Simulation summary

formula & symmetry & system & theory & remark & result \\
\hline
amorphous In-Zn oxide (In:Zn = 5:1) & - & O atom (bonded to 4 In; 3.11 Å from the defect) at an O vacancy holding one H (charge -1; as H on metal; the missing O was bonded to 3 In; nearest metals In at 1.8 Å, In at 2.1 Å, In at 2.4 Å, In at 3.4 Å and In at 3.6 Å) & HSE06 on r2SCAN geometries & such values missed their lab check; a learned potential made the glass; it may ionize in a larger cell; metals trap two of the electrons, and in HSE06 such forms are almost never as stable as charge +1 & ¹⁷O QCC (C_Q) -1.92 MHz \\
the aqueous cleavage of the Si-H bond of Si(SiH3)3-H (a cluster model of silicon) by HF & - & 2 further explicit waters, etchant at 1 mol/L, associative path & r2SCAN-D4/SMD//B3LYP-D4 & this method missed its lab check & Gibbs energy change ΔG for forming the prereaction complex from the separated reactants at 25 °C 30.2 kJ mol⁻¹; G(adduct intermediate) − G(separated reactants) at 25 °C 108.9 kJ mol⁻¹; free energy of the second transition state (Si–H bond breaking with 2 hydrogen transfers) with respect to the isolated reactants at 25 °C 113.3 kJ mol⁻¹; free energy of the product complex with respect to the isolated reactants at 25 °C -19.7 kJ mol⁻¹ \\
α-cristobalite SiO$_{2}$(101) surface with 4.9 single silanol groups per nm² & - & band of the Si-O stretch of OH bonded to Si (mixed with the bend of OH bonded to Si; motion of the slab's own bonds; the lower in wavenumber of 2 such; 2 modes per cell) at the reacting site after the step O-HfBr3* + H2O → O-HfBr2(OH)* + HBr (earlier: HfBr4 binds at O-H and loses Br as HBr), 1.6 nm² per periodic cell & PBEsol & not checked against measurements; the product may have lower forms; rough, from few k-points & total in-plane IR intensity per cell (both components added) 210 km/mol \\
HfZrO4 & Pc & vacancy of O next to a vacancy of Zr, on the O site with 1 Hf + 2 Zr neighbours at a mean 2.11 Å, net spin 1 μB at charge +1 and 0 μB at charge 0, in a metastable form at charge +1 & HSE06 & the carrier changes its orbital on the way; the host also self-traps holes; from an extrapolated curve; such barriers missed their lab check, and real ones can be far lower & hole capture barrier E$_{b}$ (classical, CCD, initial charge state q = 0) 0.02 eV \\
AuAl$_{2}$ (gold dialuminide) & Fm$\bar{3}$m & beryllium diffusion by exchange with a vacancy, substituting for Al, as a complex with a vacant Al site & PBEsol on r2SCAN geometries & not checked against measurements & solute–vacancy binding energy (positive = attractive) 0.01 eV \\
reaction Zr(CH3O)* → Zr* + CH3O* on Al-terminated D023-ZrAl3(110) & - & - & harmonic transition-state theory on rev-vdW-DF2 & this method missed its lab check on barriers & log₁₀ of the forward rate constant k$_{f}$ (s⁻¹) at 200 °C -2.8; log₁₀ of the forward rate constant k$_{f}$ (s⁻¹) at 300 °C -0.3; log₁₀ of the forward rate constant k$_{f}$ (s⁻¹) at 400 °C 1.5; log₁₀(k_−1/s⁻¹), reverse step, per site with θ = 1 for each reacting adsorbate, T = 300 °C 5.0 \\
F-doped silicon oxide (SiOF) with 7 at.% F (amorphous Si$_{36}$F$_{8}$O$_{68}$ model) & - & reaction Si-O + H2S → Si-SH + H-O of one molecule with one Si-O bond, at one 1.59 Å bond picked as typical, with the attacked Si bonded to 1 F and 3 O, and the leaving O to 2 Si at an angle of 153° to the bond & PBE0-D3(BJ) on r2SCAN+rVV10 geometries & the same calculation in r2SCAN+rVV10 missed its lab check on reaction energies; the glass is a bond-switching model; the attacked bond doesn't fully break & reaction energy ΔE referenced to the isolated molecule and the bare glass, negative if favorable 1.33 eV \\
Ti2AlN & P63/mmc & Zn migration by the vacancy mechanism, on Al's site, paired with a vacancy of Al & r2SCAN & not checked against measurements & solute–vacancy binding energy (positive = attractive) -0.01 eV \\
the reaction MoH2Cp2* → MoHCp2* + H* on Mo(321) precovered with 6.6 CO per nm² & - & 1.67 nm² cell & RPBE//rev-vdW-DF2 & - & transition-state energy relative to the gas-phase reactant -0.11 eV; change in transition-state energy from the clean surface, with both energies relative to the gas 1.98 eV \\
non-crystalline Ga$_{2}$O$_{3}$ & - & H atom (neighbours Ga at 1.54 Å (which has 3 O); nearest O at 2.48 and 2.61 Å) at interstitial H (charge -1; as H on metal; nearest metals Ga at 1.5 Å, Ga at 2.5 Å, Ga at 2.8 Å, Ga at 3.0 Å and Ga at 3.2 Å) & r2SCAN & such values missed their lab check, which had only other elements; a learned potential made the glass; usually not the lowest form at this charge; includes a lasting rearrangement of the glass & ²H C_Q 0.082 MHz; η$_{Q}$ 0.09 \\
CH$_{3}$Cl on the Al/Ru-terminated (110) surface of RuAl & - & - & detailed balance with unit sticking on optB88-vdW//rev-vdW-DF2 & the same calculation in rev-vdW-DF2 missed its lab check on binding energies & log10 of the desorption rate constant in s⁻¹ at 200 °C 8.3; log10 of the desorption rate constant in s⁻¹ at 300 °C 9.4; log10 of the desorption rate constant in s⁻¹ at 400 °C 10.1 \\
organosilicate glass (SiCOH) with one methyl group to each Si (modelled as Si22C22O33H66) & - & reaction Si-CH3 + CH3OH → Si-OCH3 + CH4 of one molecule with one Si-CH3 bond, at the bond with the lowest transition state found & rev-vdW-DF2 on r2SCAN+rVV10 geometries & barely checked against measurements; the glass is a bond-switching model; probably about 0.2 eV too low, to judge by coupled cluster on molecules & E$_{TS}$ − E(lowest state of the molecule beside the bond) 1.73 eV \\